DFT results

Calculations on Zn2CaLi4 (Cmmm, #65) with r2SCAN yield a formation enthalpy of -0.11 eV per atom.
Calculations on Ca3As2P (P-62m, #189) with r2SCAN+rVV10 yield a formation enthalpy of -1.29 eV per atom.
With r2SCAN, we obtain for Ag2SiP2 (I-42d) a formation enthalpy of -0.11 eV per atom.
Calculations on Mg2HgZn2S5 (I-4m2) with r2SCAN yield a formation enthalpy of -1.08 eV per atom.
Calculations on corundum-type titanium(III) oxide with r2SCAN yield a formation enthalpy of -3.16 eV per atom. As measured, Ti2O3 (R-3c) has a formation enthalpy of -1500 kJ/mol (298 K).
With r2SCAN, we obtain for In8Co (P-62m, #189) a formation enthalpy of 0.04 eV per atom.
Calculations on Cs2SiP2 (Ibam, #72) with HSE06 yield a formation enthalpy of -0.55 eV per atom.
With HSE06, we obtain for Ti2Cd3O7 (Cmc21, #36) a formation enthalpy of -2.12 eV per atom.
With r2SCAN, we obtain for PbTl2S2 (P-3m1, #164) a formation enthalpy of -0.53 eV per atom.
With r2SCAN+U, we obtain for SrNi2F6 (P-31m) a formation enthalpy of -2.94 eV per atom.
Calculations on Nb5ZrC4 (C2/m, #12) with r2SCAN yield a formation enthalpy of -0.63 eV per atom.
Calculations on NiYSi (P4/nmm, #129) with r2SCAN yield a formation enthalpy of -0.81 eV per atom.
With r2SCAN, we obtain for ordered BaSr1.5Ca0.5MgSi2O8 (P3m1, #156) a formation enthalpy of -3.26 eV per atom.
With revTPSS, we obtain for Zn2Cu5Ge (I4/mmm, #139) a formation enthalpy of -0.07 eV per atom.
With r2SCAN, we obtain for Pd3Co4 (I4/mmm, #139) a formation enthalpy of 0.03 eV per atom.
With r2SCAN+rVV10, we obtain for Cu7Te4 (P-3m1, #164) a formation enthalpy of -0.07 eV per atom.
With r2SCAN, we obtain for Ni2LaGe2 (C2/c, #15) a formation enthalpy of -0.68 eV per atom.
With r2SCAN, we obtain for Ni7CaO12 (Im-3, #204) a formation enthalpy of -1.25 eV per atom.
With PBEsol, we obtain for CdCuPd2 (P4/mmm, #123) a formation enthalpy of -0.28 eV per atom.
With r2SCAN, we obtain for 3R-calcium digermanide (R-3m, #166) a formation enthalpy of -0.56 eV per atom.
With r2SCAN, we obtain for cubic dititanium carbide a formation enthalpy of -0.75 eV per atom.
With optB86b-vdW, we obtain for GeSbTe3 (R3m, #160) a formation enthalpy of -0.07 eV per atom.
Calculations on Bi2SnGa2 (I4/mmm, #139) with r2SCAN+rVV10 yield a formation enthalpy of 0.18 eV per atom.
Calculations on NaLa6OsI12 (R-3) with HSE06 yield a formation enthalpy of -1.56 eV per atom.